{"compound": "monoclinic ZrO2", "space_group": "P21/c", "system": "Os on Zr's site, charge -3, spin 1/2, about C1 symmetry, nucleus: Zr with 7 O at 2.05 to 2.36 Å, 3.65 Å from the atom with the most spin", "method": "HSE", "remark": "hardly checked against measurements for such a metal; this charge is never the stable one; the isotropic part is numerically unsure by about 3 MHz; the isotropic part lacks core polarization", "isotropic hyperfine parameter a for zirconium-91 [MHz]": -5.26}
{"compound": "hafnium zirconate", "space_group": "Pc, #7", "system": "F_O–La_Hf, polar orthorhombic phase, Hf and Zr in alternate (001) planes, charge +1, spin 1/2, on the O site with 1 Hf and 2 Zr at a mean 2.11 Å, about C1 symmetry, nucleus: Zr with 7 O at 2.01 to 2.35 Å, 2.11 Å from the atom with the most spin", "method": "r²SCAN on HSE06 geometries", "remark": "a lower, rearranged state exists; the isotropic part is numerically unsure by about 3 MHz; the isotropic part lacks core polarization; in a test radical the isotropic part was over 25% off the all-electron value", "isotropic hyperfine parameter a for zirconium-91 [MHz]": 11.7}
{"compound": "zircon-type ZrSiO4", "system": "H_i–H_i, charge -1, spin 1/2, about C1 symmetry, nucleus: Zr with 8 O at 2.15 to 2.30 Å and 2 H at 2.29 to 2.46 Å, 3.63 Å from the atom with the most spin", "method": "HSE", "remark": "hardly checked against measurements for such a metal; this charge is never the stable one; much of the isotropic part may be the PAW potential's error; the isotropic part is numerically unsure by about 3 MHz; the orbital term is left out, and may be large; the isotropic part lacks core polarization", "isotropic hyperfine parameter a for zirconium-91 [MHz]": 14.3}